Computed values

Q: What does r²SCAN+SOC give for AlZr4 (I4/m)?
A: The calculated band gap is 0.00 eV.

Q: What does AM05 give for a Zr-on-Co substitution (Zr_Co) in CoSn2 (I4/mcm) (1-in-8 replacement) (remark: doubtful: it includes the strain energy of another functional's geometry)?
A: The substitution energy is 0.17 eV.

Task: estimate the r²SCAN+rVV10 result for the (11-20) surface of Zr2Ga (P63/mmc) (9.6 Å film).
Answer: density of states within about 0.2 eV of the Fermi level 1.020 states/eV per atom

Q: What does vdW-DF-C09 give for neutral interstitial Pt (Pt_i) in sudovikovite (PtSe2) (27-atom host supercell)?
A: The density of states within about 0.4 eV of the Fermi level is 0.346 states/eV per atom.